1. tetragonal C4H12NBr (space group P4/nmm): r2SCAN+rVV10 mass per unit volume 1.67 g/cm³, signed distance to the hull of all other phases (positive above) 104 meV atom⁻¹, cohesive energy per atom 3.86 eV per atom
2. Y2Mo3Si4 (space group P21/c): r2SCAN formation energy from the elements -0.69 eV per atom
3. orthorhombic C4N4S3 (space group Pbcn): r2SCAN+rVV10 magnetization M 0.00 μ_B/atom
4. tetragonal Mn2TiO4 (space group P4322): r2SCANh band gap calculated with the r2SCANh hybrid functional 2.29 eV, difference between the direct and fundamental band gaps (r2SCANh) 0.09 eV
5. rhombohedral Sc6TeO12 (space group R-3): diffusion Monte Carlo on cohesion (with LDA's fixed nodes) diffusion Monte Carlo cohesive energy 6.36 eV per atom
6. 1212-type TlSr2YCu2O7 (102) surface: r2SCAN γ_surf 1.06 J m⁻²
7. B1 ZnS: r2SCAN formation energy from the elements -0.67 eV per atom; vs lab value: ZnS (sphalerite, F-43m): formation enthalpy -202.9 kJ/mol (298 K)
8. Co3SnB (space group Pm-3m): r2SCAN max. atomic moment 1.01 μB, magnetisation μ0M 0.57 T, magnitude of the spin polarization at the Fermi level 14 %, E(lowest non-FM order) − E(FM) 18 meV per magnetic atom
9. marcasite-type RuP2: HSEsol formation energy from the elements -0.87 eV per atom
10. orthorhombic Ca2InN (space group Cmcm): r2SCAN magnetization M 0.00 μ_B/atom
11. orthorhombic SrAu2SnS4 (space group I222): r2SCAN+rVV10 magnetization M 0.00 μ_B/atom
12. scheelite ZrGeO4: derived from the RPA on formation and cohesion (on r2SCAN's orbitals) RPA formation energy per O atom -4.24 eV
13. orthorhombic K2NaAlAs2 (space group Ibam): r2SCAN modulus of rigidity 16 GPa, Young's modulus of elasticity 40 GPa
14. hexagonal Mn3SnGe2 (space group P6/mmm): r2SCAN magnetization M 0.00 μ_B/atom
15. monoclinic Sr2EuBiO6 (space group P21/c): r2SCAN volume 15.2 Å3/atom
16. tetragonal ErNi3Si (space group I4mm): r2SCAN mass per unit volume 8.79 g/cm³, signed distance to the hull of all other phases (positive above) 67 meV atom⁻¹, Fermi-level density of states 0.53 per eV per atom
17. triclinic FeTa2S6 (space group P1): r2SCAN+U volume 21.2 Å3/atom
18. monoclinic Li2Sn(OH)6 (011) surface (space group P21/c): r2SCAN VBM depth below vacuum 6.33 eV
19. orthorhombic Ag2CdSiS4 (space group Pmn21): r2SCAN formation energy from the elements -0.58 eV per atom
20. rhombohedral KScO2 (space group R-3m): r2SCAN modulus of rigidity 69 GPa, Young's modulus of elasticity 172 GPa
21. orthorhombic W2C: derived from r2SCAN and from the RPA on formation and cohesion (on r2SCAN's orbitals) RPA correction to the DFT formation energy -0.022 eV per atom
22. Mg3InN (space group Pm-3m): r2SCAN volume 16.6 Å3/atom
23. MgZn2-type ScTc2: r2SCAN magnetization M 0.00 μ_B/atom
24. BI3 (space group P63/m), (11-21) surface: r2SCAN+rVV10 γ_surf 0.14 J m⁻²